Computed values

1. Cs₂HgSb₄S₈ (P1̄): r2SCAN+rVV10 average QTAIM atomic volume of Cs 38.5 Å³, average QTAIM atomic volume of Hg 24.1 Å³, average QTAIM atomic volume of Sb 24.9 Å³, average QTAIM atomic volume of S 31.2 Å³
2. CsRuV₂O₈ (C2/m): r²SCAN average QTAIM atomic volume of Cs 36.4 Å³, average QTAIM atomic volume of Ru 9.6 Å³, average QTAIM atomic volume of V 7.9 Å³, average QTAIM atomic volume of O 16.8 Å³
3. TiNbPtAl (Pmmm): r²SCAN average QTAIM atomic volume of Ti 10.3 Å³, average QTAIM atomic volume of Nb 16.7 Å³, average QTAIM atomic volume of Pt 25.8 Å³, average QTAIM atomic volume of Al 10.7 Å³
4. CaFe₂O₂(PO₄)₂ (Fddd): r2SCAN+U average QTAIM atomic volume of Ca 12.0 Å³, average QTAIM atomic volume of Fe 7.2 Å³, average QTAIM atomic volume of P 2.7 Å³, average QTAIM atomic volume of O 13.1 Å³